When interstitial H in Sr3WO6 (P21/c) is calculated with DD-RSH-CAM (remark: further charges may be stable), the transition level ε(0/+1) measured from the VBM is 4.84 eV, the transition level ε(0/+1) measured down from the CBM is 1.11 eV, the transition level ε(-1/0) measured from the VBM is 5.74 eV and the transition level ε(-1/0) measured down from the CBM is 0.22 eV.
We ran r2SCAN on a (010)-oriented surface of Lu2O2(O2) (No. 12) (LuO2-terminated, with LuO2 beneath, from the bulk band edges) and found that its EA is 0.55 eV.
We ran HSE06 on La2MgMoO6 (1-11) (No. 2) (terminated by 2 O, with O beneath, from the bulk band edges) and found that its ionization potential (IP) is 4.68 eV.
We ran r2SCAN on Zr2Ag (001) (No. 139) (Ag-terminated, with Zr beneath) and found that its workfunction is 3.84 eV.
We ran r²SCAN with HSE06 band edges on N_C in 27R-silicon carbide (at (0, 0, 0.47) on Wyckoff site 3a, growth optimized to form this defect) and found that its energy of defect formation with the Fermi level at the gap centre is 0.20 eV.
We ran DD-RSH-CAM on V_S in Hf2TeS6 (No. 12) (Wyckoff position 4i (0.49, 0, 0.74)) and found that its transition level ε(0/+2) measured from the VBM is 0.81 eV, its transition level ε(0/+2) measured down from the CBM is 1.04 eV, its transition level ε(-1/0) measured from the VBM is 1.54 eV, its transition level ε(-1/0) measured down from the CBM is 0.31 eV, its transition level ε(-2/-1) measured from the VBM is 1.60 eV and its transition level ε(-2/-1) measured down from the CBM is 0.24 eV.
When TeSe (112) (No. 139) (TeSe-terminated, with TeSe beneath) is calculated with r²SCAN+rVV10, the surface energy σ is 0.22 J m-2.
When C_N in Zn2GaO2N (No. 36) is calculated with HSE06, the transition level ε(0/+1) measured from the VBM is 0.65 eV, the transition level ε(0/+1) measured down from the CBM is 1.99 eV, the transition level ε(-1/0) measured from the VBM is 1.76 eV and the transition level ε(-1/0) measured down from the CBM is 0.87 eV.
When a (210)-oriented surface of KPO2F2 (potassium difluorophosphate) (No. 62) (F-terminated, with OF beneath) is calculated with r2SCAN, the calculated electronic band gap of the surface is 6.05 eV.
We ran r2SCAN on a random alloy of Ni2.25Fe0.75Ge (Pm-3m) and found that its average Ni–Ni nearest-neighbor distance is 2.53 Å, its average Ni–Fe nearest-neighbor distance is 2.53 Å, its average Ni–Ge nearest-neighbor distance is 2.51 Å, its average Fe–Fe nearest-neighbor distance is 2.50 Å and its average Fe–Ge nearest-neighbor distance is 2.56 Å.
When C4H6CdN8S2 (No. 14) is calculated with r²SCAN+rVV10, the NN C–H separation is 1.09 Å, the closest N–N contact distance is 1.29 Å, the NN C–N separation is 1.34 Å, the NN C–S separation is 1.72 Å and the NN Cd–N separation is 2.45 Å.
We ran r2SCAN on chalcopyrite-type CuPN2 (102) (N-terminated, with Cu2P2N2 beneath) and found that its workfunction is 5.52 eV.